Simulation summary

crystal  symmetry  system  method  remark  result
MnP-type ZrTe  No. 62  -  PBE  -  formation energy -0.88 eV/atom
GaPd2Zr2Sb  No. 160  -  r2SCAN  -  crystallographic density Dx 7.94 g/cc; energy above the convex hull of competing phases -45 meV atom⁻¹; cohesive energy Ec 5.02 eV/atom
distorted infinite-layer FeCaO2  -  u: 5.5, double counting: following, kelvin: 600  PBEsol+DMFT at 600 K with U = 5.5 eV  -  spectral weight on magnetic ions normalised to the total at the poorer edge of the DMFT energy gap, assigned 0 if there is no gap or a broad band sets it 84 %
tavorite LiVPO4F  -  -  r2SCAN  -  formation energy -2.72 eV/atom
AcOBr  No. 129  -  HSE06  -  calculated direct band gap 5.35 eV
Fe4MnLi3O8  No. 1  -  r2SCAN  the magnetic order is undecided  net magnetization 0.24 μ_B/atom
Mn7SiO16  P2/c  -  r²SCAN+U  the magnetic order is undecided  net magnetization 0.12 μ_B/atom
CuRb2P  No. 63  -  HSE06  -  net magnetization 0.00 μ_B/atom
Mn4LiAs3  No. 119  -  r2SCAN  -  volume 20.4 A^3/atom
InTlBr2  No. 166  -  a fit to the RPA's screening (on r²SCAN's bands)  -  screening parameter μ 1.10 Å⁻¹
ZnMg5As4  No. 156  -  r²SCAN+rVV10  -  energy above the convex hull of competing phases 17 meV atom⁻¹
InAgCs2Cl6 double perovskite  -  -  HSE06  -  calculated energy gap 2.42 eV